HSE06 predicts that Sn5Si2C (P3m1, #156) has an elastic modulus C33 of 145.1 GPa, an elastic modulus C44 of 30.32 GPa, a polycrystalline Poisson's ratio ν (Hill average) of 0.272, a longitudinal sound speed in the polycrystalline material of 4.444 km s⁻¹, a shear sound speed (polycrystalline) of 2.487 km s⁻¹ and an elastic-constant Debye temperature TD of 278.3 K.
PBEsol gives AgCa2 (I4/mcm, #140) an elastic modulus C33 of 43.85 GPa, an elastic modulus C44 of 12.60 GPa, a Drude plasma energy ħω_p averaged over directions of 4.235 eV, a ħω_p,ab of 4.268 eV, a Drude plasma frequency for light polarized along c of 4.168 eV and a direction-averaged ρλ of 14.82 10⁻¹⁶ Ω m².
HSE06 predicts that Ta2Os (P-3m1) has an elastic modulus C33 of 454.6 GPa, an elastic modulus C44 of 165.6 GPa, a polycrystalline Poisson's ratio ν (Hill average) of 0.277, a longitudinal sound speed in the polycrystalline material of 5.073 km s⁻¹, a shear sound speed (polycrystalline) of 2.819 km s⁻¹ and an elastic-constant Debye temperature TD of 368.0 K.
PBEsol predicts that Cd2Rb3Cl7 (I4/mmm, #139) has an elastic modulus C33 of 44.18 GPa, an elastic modulus C44 of 6.89 GPa, a polycrystalline Poisson's ratio ν (Hill average) of 0.321, a longitudinal sound speed in the polycrystalline material of 3.375 km s⁻¹, a shear sound speed (polycrystalline) of 1.733 km s⁻¹ and an elastic-constant Debye temperature TD of 187.4 K.
PBEsol gives Bi2SrO6 (P-31m, #162) an elastic modulus C33 of 80.62 GPa, an elastic modulus C44 of 35.47 GPa, a polycrystalline Poisson's ratio ν (Hill average) of 0.305, a longitudinal sound speed in the polycrystalline material of 4.290 km s⁻¹, a shear sound speed (polycrystalline) of 2.274 km s⁻¹ and an elastic-constant Debye temperature TD of 300.1 K.
HSE06 predicts that MoV4C4 (I4/m, #87) has an elastic modulus C33 of 638.9 GPa, an elastic modulus C44 of 168.3 GPa, a polycrystalline Poisson's ratio ν (Hill average) of 0.216, a longitudinal sound speed in the polycrystalline material of 8.795 km s⁻¹, a shear sound speed (polycrystalline) of 5.293 km s⁻¹ and an elastic-constant Debye temperature TD of 814.9 K.
r2SCAN predicts that calcite-type cadmium carbonate (at a pressure of 3 GPa) has an elastic modulus C33 of 115.9 GPa, an elastic modulus C44 of 41.20 GPa, a polycrystalline Poisson's ratio ν (Hill average) of 0.359, a longitudinal sound speed in the polycrystalline material of 5.811 km s⁻¹, a shear sound speed (polycrystalline) of 2.727 km s⁻¹ and an elastic-constant Debye temperature TD of 407.7 K.
HSE06 predicts that BiZnCa (I4/mmm, #139) has an elastic modulus C33 of 80.47 GPa, an elastic modulus C44 of 3.78 GPa and a polycrystalline Poisson's ratio ν (Hill average) of 0.350.
PBEsol predicts that NiZr4Ge (I422, #97) has an elastic modulus C33 of 124.6 GPa, an elastic modulus C44 of 53.54 GPa, a Drude plasma energy ħω_p averaged over directions of 2.921 eV, a ħω_p,ab of 2.641 eV, a Drude plasma frequency for light polarized along c of 3.412 eV and a direction-averaged ρλ of 15.09 10⁻¹⁶ Ω m².
LDA gives ordered Cd0.8Hg0.2O (I4/m, #87) an elastic modulus C33 of 253.2 GPa, an elastic modulus C44 of 43.99 GPa, a polycrystalline Poisson's ratio ν (Hill average) of 0.358, a longitudinal sound speed in the polycrystalline material of 4.918 km s⁻¹, a shear sound speed (polycrystalline) of 2.312 km s⁻¹ and an elastic-constant Debye temperature TD of 331.2 K.
PBEsol gives Al4InPtY (P4/mmm, #123) an elastic modulus C33 of 178.4 GPa, an elastic modulus C44 of 38.43 GPa, a polycrystalline Poisson's ratio ν (Hill average) of 0.271, a longitudinal sound speed in the polycrystalline material of 5.114 km s⁻¹, a shear sound speed (polycrystalline) of 2.866 km s⁻¹ and an elastic-constant Debye temperature TD of 356.8 K.
HSE06 gives CaZnGa2Al (I-4m2) an elastic modulus C33 of 158.9 GPa, an elastic modulus C44 of 56.89 GPa, a polycrystalline Poisson's ratio ν (Hill average) of 0.176, a longitudinal sound speed in the polycrystalline material of 5.370 km s⁻¹, a shear sound speed (polycrystalline) of 3.368 km s⁻¹ and an elastic-constant Debye temperature TD of 409.9 K.
PBEsol gives glaserite-type Mo2NaCs3O8 an elastic modulus C33 of 68.83 GPa, an elastic modulus C44 of 8.62 GPa, a polycrystalline Poisson's ratio ν (Hill average) of 0.298, a longitudinal sound speed in the polycrystalline material of 3.091 km s⁻¹, a shear sound speed (polycrystalline) of 1.659 km s⁻¹ and an elastic-constant Debye temperature TD of 203.1 K.
PBEsol gives Sr2H3Br (P-3m1, #164) an elastic modulus C33 of 67.39 GPa, an elastic modulus C44 of 25.69 GPa, a polycrystalline Poisson's ratio ν (Hill average) of 0.238, a longitudinal sound speed in the polycrystalline material of 4.178 km s⁻¹, a shear sound speed (polycrystalline) of 2.449 km s⁻¹ and an elastic-constant Debye temperature TD of 312.5 K.
PBEsol predicts that GaAg2SrGe (I4mm, #107) has an elastic modulus C33 of 111.7 GPa, an elastic modulus C44 of 35.19 GPa, a polycrystalline Poisson's ratio ν (Hill average) of 0.307, a longitudinal sound speed in the polycrystalline material of 3.964 km s⁻¹, a shear sound speed (polycrystalline) of 2.090 km s⁻¹ and an elastic-constant Debye temperature TD of 252.4 K.
HSE06 gives Zn3AuIr2 (P4/mmm, #123) an elastic modulus C33 of 265.5 GPa, an elastic modulus C44 of 89.78 GPa and a polycrystalline Poisson's ratio ν (Hill average) of 0.311.
PBEsol gives CdCaSi (P4/nmm, #129) an elastic modulus C33 of 108.1 GPa, an elastic modulus C44 of 34.87 GPa, a Drude plasma energy ħω_p averaged over directions of 2.281 eV, a ħω_p,ab of 2.576 eV, a Drude plasma frequency for light polarized along c of 1.526 eV and a direction-averaged ρλ of 44.62 10⁻¹⁶ Ω m².
rVV10 predicts that TiScO (P4/nmm, #129) has an elastic modulus C33 of 200.1 GPa, an elastic modulus C44 of 99.37 GPa, a polycrystalline Poisson's ratio ν (Hill average) of 0.279, a longitudinal sound speed in the polycrystalline material of 7.485 km s⁻¹, a shear sound speed (polycrystalline) of 4.146 km s⁻¹ and an elastic-constant Debye temperature TD of 576.8 K.
PBEsol gives ScRhH6 (R-3m) an elastic modulus C33 of 149.9 GPa, an elastic modulus C44 of 32.11 GPa, a polycrystalline Poisson's ratio ν (Hill average) of 0.298, a longitudinal sound speed in the polycrystalline material of 5.786 km s⁻¹, a shear sound speed (polycrystalline) of 3.102 km s⁻¹ and an elastic-constant Debye temperature TD of 538.1 K.
PBEsol gives Ti3Ta4 (P6/mmm, #191) an elastic modulus C33 of 268.3 GPa, an elastic modulus C44 of 16.90 GPa, a polycrystalline Poisson's ratio ν (Hill average) of 0.425, a longitudinal sound speed in the polycrystalline material of 3.995 km s⁻¹, a shear sound speed (polycrystalline) of 1.440 km s⁻¹ and an elastic-constant Debye temperature TD of 189.5 K.
PBEsol predicts that In3B2AsSb4 (R3m, #160) has an elastic modulus C33 of 125.2 GPa, an elastic modulus C44 of 22.26 GPa, a polycrystalline Poisson's ratio ν (Hill average) of 0.303, an empirical-model Hv of 3.830 GPa, a longitudinal sound speed in the polycrystalline material of 3.909 km s⁻¹ and a shear sound speed (polycrystalline) of 2.077 km s⁻¹.
BEEF-vdW predicts that SrCaSb (I4/mmm) has an elastic modulus C33 of 75.64 GPa, an elastic modulus C44 of 21.96 GPa, a polycrystalline Poisson's ratio ν (Hill average) of 0.189, a longitudinal sound speed in the polycrystalline material of 4.019 km s⁻¹, a shear sound speed (polycrystalline) of 2.489 km s⁻¹ and an elastic-constant Debye temperature TD of 248.7 K.
PBEsol gives Au3Mo (P63/mmc, #194) an elastic modulus C33 of 368.4 GPa, an elastic modulus C44 of 67.51 GPa, a polycrystalline Poisson's ratio ν (Hill average) of 0.385, a longitudinal sound speed in the polycrystalline material of 3.931 km s⁻¹, a shear sound speed (polycrystalline) of 1.701 km s⁻¹ and an elastic-constant Debye temperature TD of 224.0 K.
PBEsol predicts that Al3Ru2Mg (P4/mmm, #123) has an elastic modulus C33 of 130.8 GPa, an elastic modulus C44 of 105.6 GPa, a Drude plasma energy ħω_p averaged over directions of 4.337 eV, a ħω_p,ab of 4.693 eV, a Drude plasma frequency for light polarized along c of 3.518 eV and a direction-averaged ρλ of 18.26 10⁻¹⁶ Ω m².